Computed values

Compound & Symmetry & System & Theory & Remark & Result \\
\hline
H2 adsorbed on OH/H2O-terminated GaN(0001), 3 OH and 1 H2O per 4 top Ga atoms & - & coverage 0.95 per nm², intact & rev-vdW-DF2//r²SCAN+rVV10 & not checked against measurements; the slab has an unscreened polarization field; the surface is metastable, as it has a lower form & electronic adsorption energy ΔE_ads, exothermic negative -0.07 eV \\
periodic bulk crystal of NiF2 & P42/mnm & etch reaction NiF2(s) + 2 HNMe2(g) → Ni(NMe2)2(g) + 2 HF(g) & r²SCAN+rVV10 & its electronic state is in doubt & overall reaction energy per atom removed 4.10 eV \\
cubic BAs & F-43m & Be on B's site next to C on As's site, in its lowest form at each charge & HSE06 & not checked against measurements & ΔE_form at ε_vol = -1.5% (hydrostatic), q = -1, EF at VBM -148 meV; ΔE_form at ε_vol = +1.5% (hydrostatic), q = -1, EF at VBM 138 meV; change in defect formation energy at -2% biaxial strain in the (001) plane, most favorable orientation, charge state -1, Fermi level at the VBM -456 meV; change in defect formation energy at +2% biaxial strain in the (001) plane, most favorable orientation, charge state -1, Fermi level at the VBM 48 meV; strain-induced shift in formation energy for the lowest-energy defect orientation, uniaxial stress along [110], -1% strain, q = -1, EF = E_VBM -156 meV; strain-induced shift in formation energy for the lowest-energy defect orientation, uniaxial stress along [110], +1% strain, q = -1, EF = E_VBM 17 meV \\
amorphous In-Ga oxide (In:Ga = 1:2) & - & O atom (bonded to 1 In and 2 Ga at 1.88 to 2.26 Å), defect-free, quenched sample 7 & HSE06 on r²SCAN geometries & such values missed their lab check; a learned potential made the glass; the sign means little, as η is near 1 & ¹⁷O quadrupolar coupling constant C_Q -4.51 MHz \\
cyclo[C(CH3)CH(SiI2)CHCHCH] adsorbed on Sc/Si-terminated ScSi(010) (axes c < a < b) & - & - & rev-vdW-DF2 & some starts fell apart, so it may be short-lived & Bader charge on the adsorbate (net) -1.36 e; work function change upon adsorption at one adsorbate per 1.16 nm² 0.61 eV; highest harmonic wavenumber of the adsorbate 3133 1/cm \\
Al(C2H5)2 + RuCl4 → Al(C2H5)2Cl + RuCl3 reaction with all species adsorbed on Al/Ru-terminated RuAl(110) & - & - & harmonic transition-state theory on optB88-vdW//rev-vdW-DF2 & the same calculation in rev-vdW-DF2 missed its lab check on barriers & log10 of the forward rate constant in s⁻¹ at 200 °C, per site at unit coverages 7.2; log10 of the forward rate constant in s⁻¹ at 300 °C, per site at unit coverages 8.1; log10 of the forward rate constant in s⁻¹ at 400 °C, per site at unit coverages 8.8; lg(k_rev/s⁻¹) at 300 °C, site-normalised, unit coverages 9.9 \\
RuSi & Pm-3m & point defect Nb_Ru & PBEsol on r²SCAN geometries & not checked against measurements; may not be converged with the cell's size & solution energy of Nb relative to bulk Nb and bulk Ru 1.36 eV \\
gas-phase dissociation BMe2(SiMe3) → BMe2 + SiMe3 & - & - & PBE0-D3(BJ)//ωB97X-D3(BJ) & not checked against measurements & BDE(0 K) 3.48 eV \\
gaseous AsHPh & - & name: hydrido(phenyl)arsenic & binary-encounter-Bethe (BEB) theory on G0W0 levels//ωB97X-D3(BJ) & not checked against measurements & total ionization cross section at an incident electron energy of 8 eV 0.0228 Å²; total ionization cross section at an incident electron energy of 10 eV 0.462 Å²; total ionization cross section at an incident electron energy of 12 eV 1.69 Å²; total ionization cross section at an incident electron energy of 15 eV 4.08 Å²; total ionization cross section at an incident electron energy of 20 eV 8.18 Å²; total ionization cross section at an incident electron energy of 30 eV 13.9 Å² \\
orthorhombic Sb2Se3 & Pnma & Be on Sb's site, on the 4c site with 6 Se neighbours at a mean 2.95 Å & DD-RSH-CAM & this method missed its lab check & (+/−) level relative to the valence band maximum 0.52 eV; (+/−) level's depth below the conduction band minimum 0.85 eV \\
sapphire (Al2O3) & - & point defect Ca_Al, charge 0, spin 1/2, about C1 symmetry, nucleus: Al with 6 O at 1.80 to 2.15 Å, 1.86 Å from the atom with the most spin & r²SCAN on HSE06 geometries & - & quadrupole coupling constant CQ(²⁷Al) -6.47 MHz; Voronoi spin population of the atom -0.005 electrons \\
shorted MIM capacitor with a wurtzite Al0.67Sc0.33N(0001) dielectric and W(110) electrodes & - & 8 cation planes thick, ordered alloy with zigzag chains of the rarer cation, bcc W strained to fit the film, abrupt single-domain model, with 2/3 N added for each outermost cation at its top interface, polarized away from the top interface & PBEsol with a finer k-mesh on r²SCAN+rVV10 geometries & the same calculation in HSE06 missed its lab check; an electrode reconstructed & conduction-band offset from the electrode Fermi level (P away from the interface) 1.58 eV; electron barrier Φe at the interface with positive bound polarization charge 1.14 eV; p-type Schottky barrier with polarisation pointing away from the interface 1.18 eV; EF − EV at the interface that the polarisation points towards 1.62 eV \\
zinc blende InP & - & C_P–P_In complex, charge 0, spin 1/2, about Cs symmetry, nucleus: In with 1 C at 2.32 Å and 3 P at 2.58 to 2.61 Å, 5.98 Å from the atom with the most spin & PBEsol on HSE06 geometries & the isotropic part lacks core polarization & isotropic hyperfine coupling constant a_iso for ¹¹⁵In 314 MHz; ¹¹⁵In dipolar hyperfine coupling T (A∥ = A_iso + 2T) 7.32 MHz \\
Si3N4 & P31c & α-Si3N4-type structure, in shear on (0001) along [-12-10], other stresses relaxed & HSE06 on r²SCAN geometries & the indices depend on the axes' setting, which may be turned 180° about c from the usual one; on a coarse k-mesh that may miss the band edges & band gap at the r2SCAN maximum stress 4.31 eV \\
adsorbed CH3CH2O on Mo(110) with preadsorbed I at 5.3 atoms/nm² & - & 1.12 nm² cell & rev-vdW-DF2 & this method missed its lab check on clean surfaces; the layer rearranges into a higher form than its reference, and a lower one may exist & E_form (ref. CH4(g), H2O(g), H2(g)) 0.46 eV; adsorption energy relative to that on the clean surface (positive = destabilized) 0.62 eV \\
gaseous WF6(thf) & - & name: hexafluoro(tetrahydrofuran)tungsten & ωB97M-V//ωB97X-D3(BJ) & - & oxygen 2p content of the orbital vacated by vertical electron removal 61 %; hydrogen 1s content of the orbital vacated by vertical electron removal 21 %; carbon 2p content of the orbital vacated by vertical electron removal 13 %; r_rms (ionized orbital, vertical ionization) 1.5 Å \\